With r2SCAN+rVV10, we obtain for polar orthorhombic (Pca21) Hf0.5Zr0.5O2 with uncompensated vacancies on 1.56% of the O sites ((111) film at +2% biaxial strain, one quasi-random Hf16Zr16O63 cell, uniform polarization reversal with the polar and spacer layers swapping roles) (remark: this method missed its lab check; another path to the same state is lower; real films switch at far lower fields) a homogeneous-switching coercive field from the path's steepest slope, forward of 14.2 MV/cm and an intrinsic switching field from the maximum slope of the energy path, backward of 12.9 MV/cm.
Calculations on Al/P co-substituted Pca2₁ HfO2 (Al on 3.12% of cation sites, P on 3.12% of cation sites) (cell relaxed to zero stress, single Hf30AlPO64 SQS, all units switched together through Pbcm, oxygen penetrating the cation planes) with LDA (remark: the same calculation in r2SCAN+rVV10 missed its lab check; a more distorted form of the stress-free polar phase is lower; real films switch at far lower fields) yield a homogeneous-switching coercive field from the path's steepest slope, forward of 32.0 MV/cm and an intrinsic switching field from the maximum slope of the energy path, backward of 30.8 MV/cm.
Calculations on Li and Sc co-doped wurtzite ZnO (4.17% and 4.17% of cation sites, respectively) (stress-free, single Zn44Li2Sc2O48 special quasirandom structure, collective polarization reversal through the hexagonal-BN-like intermediate) with r2SCAN+rVV10 (remark: this method missed its lab check; real films switch at far lower fields) yield a homogeneous-switching coercive field from the path's steepest slope, forward of 13.2 MV/cm and an intrinsic switching field from the maximum slope of the energy path, backward of 13.0 MV/cm.
Calculations on polar orthorhombic (Pca2_1) Hf0.5Zr0.5O2, La on 6.25% of cation sites, compensating O vacancies on 1.56% of O sites, uncompensated O vacancies on 1.56% of O sites (zero stress, single Hf15Zr15La2O62 SQS cell, homogeneous polarization switching with polar and spacer layers interchanged) with LDA (remark: the same calculation in r2SCAN+rVV10 missed its lab check; real films switch at far lower fields) yield a homogeneous-switching coercive field from the path's steepest slope, forward of 8.9 MV/cm and an intrinsic switching field from the maximum slope of the energy path, backward of 5.1 MV/cm.
With PBEsol, we obtain for Li and Hf co-doped wurtzite GaN (4.17% and 8.33% of cation sites, respectively) (stress-free, single Ga42Hf4Li2N48 special quasirandom structure, collective polarization reversal through the hexagonal-BN-like intermediate) (remark: the same calculation in r2SCAN+rVV10 missed its lab check; real films switch at far lower fields) a homogeneous-switching coercive field from the path's steepest slope, forward of 30.6 MV/cm and an intrinsic switching field from the maximum slope of the energy path, backward of 29.2 MV/cm.
With LDA, we obtain for polar orthorhombic (Pca21) ZrO2 with Lu on 6.25% of the cation sites and compensating vacancies on 1.56% of the O sites ((001) film at 0% biaxial strain, one quasi-random Zr30Lu2O63 cell, uniform polarization reversal with the polar and spacer layers swapping roles) (remark: the same calculation in r2SCAN+rVV10 missed its lab check; real films switch at far lower fields) a homogeneous-switching coercive field from the path's steepest slope, forward of 7.3 MV/cm and an intrinsic switching field from the maximum slope of the energy path, backward of 6.0 MV/cm.
With PBEsol, we obtain for polar Pca2₁ HfO2 containing Nd on 6.25% of cation sites together with compensating O-site vacancies on 1.56% of O sites (-2% biaxially strained (111) film, disorder represented by a single Hf30Nd2O63 SQS, concerted polarization flip via Pbcm as the oxygens pass between cations from one side of their plane to the other) (remark: the same calculation in r2SCAN+rVV10 missed its lab check; real films switch at far lower fields) a homogeneous-switching coercive field from the path's steepest slope, forward of 15.4 MV/cm and an intrinsic switching field from the maximum slope of the energy path, backward of 16.7 MV/cm.
Calculations on Pca2₁ Hf0.5Zr0.5O2 with 3.12% Sc on cation sites and 1.56% F on anion sites (cell relaxed to zero stress, single Zr16Hf15ScO63F SQS, all units switched together through Pbcm, oxygen penetrating the cation planes) with LDA (remark: the same calculation in r2SCAN+rVV10 missed its lab check; real films switch at far lower fields) yield a homogeneous-switching coercive field from the path's steepest slope, forward of 16.0 MV/cm and an intrinsic switching field from the maximum slope of the energy path, backward of 16.0 MV/cm.
With LDA, we obtain for polar orthorhombic (Pca21) HfO2 with Si on 3.12% of the cation sites and Ti on 3.12% of the cation sites (stress-free, one quasi-random Hf30SiTiO64 cell, uniform polarization reversal with the polar and spacer layers swapping roles) (remark: the same calculation in r2SCAN+rVV10 missed its lab check; real films switch at far lower fields) a homogeneous-switching coercive field from the path's steepest slope, forward of 16.1 MV/cm and an intrinsic switching field from the maximum slope of the energy path, backward of 15.3 MV/cm.
With LDA, we obtain for polar orthorhombic (Pca21) HfO2 with Al on 6.25% of the cation sites and Nb on 6.25% of the cation sites ((001) film at 0% biaxial strain, one quasi-random Hf28Al2Nb2O64 cell, uniform polarization reversal through the tetragonal structure) (remark: the same calculation in r2SCAN+rVV10 missed its lab check; the tetragonal structure is distorted; real films switch at far lower fields) a homogeneous-switching coercive field from the path's steepest slope, forward of 14.9 MV/cm and an intrinsic switching field from the maximum slope of the energy path, backward of 15.6 MV/cm.
Calculations on w-GaN:Dy with Dy at 4.17% of cation sites (stress-free, single Ga46Dy2N48 special quasirandom structure, collective polarization reversal through the hexagonal-BN-like intermediate) with LDA (remark: the same calculation in r2SCAN+rVV10 missed its lab check; real films switch at far lower fields) yield a homogeneous-switching coercive field from the path's steepest slope, forward of 39.1 MV/cm and an intrinsic switching field from the maximum slope of the energy path, backward of 38.8 MV/cm.
With LDA, we obtain for Mg and Ti co-doped wurtzite GaN (16.7% and 16.7% of cation sites, respectively) (Ga32Mg8Ti8N48 SQS (one configuration), (0001) film strained biaxially by -2%, homogeneous +P to -P or reverse switching through the layered hexagonal structure) (remark: the same calculation in r2SCAN+rVV10 missed its lab check; real films switch at far lower fields) a homogeneous-switching coercive field from the path's steepest slope, forward of 37.9 MV/cm and an intrinsic switching field from the maximum slope of the energy path, backward of 37.1 MV/cm.
Calculations on polar orthorhombic (Pca21) HfO2 with Sn on 6.25% of the cation sites ((111) film at -2% biaxial strain, one quasi-random Hf30Sn2O64 cell, uniform polarization reversal with oxygen crossing the cation planes, through Pbcm) with r2SCAN+rVV10 (remark: this method missed its lab check; real films switch at far lower fields) yield a homogeneous-switching coercive field from the path's steepest slope, forward of 16.3 MV/cm and an intrinsic switching field from the maximum slope of the energy path, backward of 16.2 MV/cm.
Calculations on Zn and Zr co-doped wurtzite AlN (8.33% and 8.33% of cation sites, respectively) (Al40Zn4Zr4N48 SQS (one configuration), (0001) film strained biaxially by +1%, homogeneous +P to -P or reverse switching through the layered hexagonal structure) with LDA (remark: the same calculation in r2SCAN+rVV10 missed its lab check; real films switch at far lower fields) yield a homogeneous-switching coercive field from the path's steepest slope, forward of 24.6 MV/cm and an intrinsic switching field from the maximum slope of the energy path, backward of 24.9 MV/cm.
Calculations on Ca and Ti co-doped wurtzite AlN (16.7% and 16.7% of cation sites, respectively) (Al32Ca8Ti8N48 SQS (one configuration), (0001) film strained biaxially by +3%, homogeneous +P to -P or reverse switching through the layered hexagonal structure) with r²SCAN (remark: the same calculation in r2SCAN+rVV10 missed its lab check; real films switch at far lower fields) yield a homogeneous-switching coercive field from the path's steepest slope, forward of 19.5 MV/cm and an intrinsic switching field from the maximum slope of the energy path, backward of 17.5 MV/cm.
Calculations on charge-compensated Al/Ti co-doped polar orthorhombic Hf0.5Zr0.5O2 (Pca2_1) with Al on 6.25% and Ti on 3.12% of cation sites and vacancies on 1.56% of O sites (cell relaxed to zero stress, single Zr15Hf14Al2TiO63 SQS, all units switched together through Pbcm, oxygen penetrating the cation planes) with r²SCAN (remark: the same calculation in r2SCAN+rVV10 missed its lab check; real films switch at far lower fields) yield a homogeneous-switching coercive field from the path's steepest slope, forward of 16.4 MV/cm and an intrinsic switching field from the maximum slope of the energy path, backward of 15.5 MV/cm.